Simulation summary

Within HSE06 ΔSCF on r2SCAN geometries, a F dopant on an O site in cubic yttrium(III) oxide (Ia3̄) (charge -1, atom: Y with 5 O at 2.25 to 2.35 Å and 1 F at 2.32 Å, 2.2 Å from the defect) (remark: such values missed their lab check, which had only other elements) is found to have an Y 3d binding energy shift with respect to the corresponding site in the pristine bulk of -0.58 eV and a ΔEB(Y 3d) relative to the perfect-crystal Y site average of -0.60 eV.